{"formula": "ligand-exchange pathway from WF6 + GeH4 to WHF5 + GeH3F in the gas phase", "xc": "ωB97X-D3(BJ)", "interatomic distance R(W-H) of the newly created bond in the first product [Å]": 1.71, "W–H Mayer bond order in the first product (new bond)": 0.95, "partial atomic charge (Hirshfeld) on W in product 1 [e]": 0.91, "length of the new germanium–fluorine bond in the second reaction product [Å]": 1.75, "Mayer bond order (MBO) of the newly formed Ge–F bond in the second product": 0.92, "q(Ge) (Hirshfeld, second product) [e]": 0.41}
{"formula": "ligand-exchange pathway from WH(O)F3 + SiH4 to WH2(O)F2 + SiH3F in the gas phase", "xc": "ωB97X-D3(BJ)", "interatomic distance R(W-H) of the newly created bond in the first product [Å]": 1.69, "W–H Mayer bond order in the first product (new bond)": 0.95, "partial atomic charge (Hirshfeld) on W in product 1 [e]": 0.80, "length of the new silicon–fluorine bond in the second reaction product [Å]": 1.61, "Mayer bond order (MBO) of the newly formed Si–F bond in the second product": 1.06, "q(Si) (Hirshfeld, second product) [e]": 0.43}
{"formula": "the gas-phase insertion WH2Cp2 + SiHCl → WH(SiH2Cl)Cp2", "xc": "ωB97X-D3(BJ)", "d(W-H) for the reacting bond of reactant 1 [Å]": 1.70, "Mayer bond order of the reacting W-H bond in the first reactant": 0.90, "Hirshfeld partial charge on the W atom of the first reactant [e]": 0.17}
{"formula": "the transition state of the gas-phase protolysis WHCp2Cl + HCl → WCp2Cl2 + H2", "case": "singlet path", "xc": "ωB97X-D3(BJ)", "breaking W–H bond length [Å]": 2.48, "W–H Mayer BO (bond being broken)": 0.17, "breaking H–Cl bond length [Å]": 2.24, "H–Cl Mayer BO (bond being broken)": 0.03, "W-Cl distance (forming bond) [Å]": 3.18, "BO_Mayer(W–Cl) of the forming bond": 0.47}